vacant O site with NH introduced, near the interface of amorphous Al₂O₃ on amorphous InGaZnO₄, distance from interface 1 into the amorphous Al₂O₃: 0.6 Å / DFT-r2SCAN (remark: one site in one model; a lower structure may be missing; the passivant doesn't stay bonded at the defect; its depth differs with its charge; not checked against measurements) / binding energy of NH relative to the free radical (Fermi energy at the centre of the band gap of amorphous InGaZnO₄, positive if favourable) 1.70 eV / NH binding energy E_b (vs. free radical, E_F at the a-InGaZnO₄ CBM, positive = bound) 3.21 eV
V_O–NH complex near the a-SiO₂/β-Ga₂O₃(2̄01) interface, site 1.0 Å deep in the β-Ga₂O₃ layer from interface 1 / DFT-r2SCAN (remark: one site in one model; the passivant doesn't stay bonded at the defect; not checked against measurements) / E_b (positive if bound) relative to an isolated NH radical at fixed charge +1 5.35 eV / E_b (positive if bound) relative to an isolated NH radical at fixed charge 0 7.47 eV / binding energy (positive if bound) relative to a free NH radical (Fermi level at the VBM of β-Ga2O3) 2.33 eV / binding energy (positive if bound) relative to a free NH radical (Fermi level at mid-gap of β-Ga2O3) 4.92 eV / binding energy (positive if bound) relative to a free NH radical (Fermi level at the CBM of β-Ga2O3) 7.47 eV